1. CsPbBr3 (space group I4/mcm): r2SCAN (remark: doubtful: it includes the strain energy of another functional's geometry) E − E(Pnma) 5.96 meV atom⁻¹
2. Na3Ag3O2I2 (space group P-4m2, #115), -1% equibiaxial strain in (001): MACE-MPA-0 (machine-learned potential) V/N 20.3 Å3/atom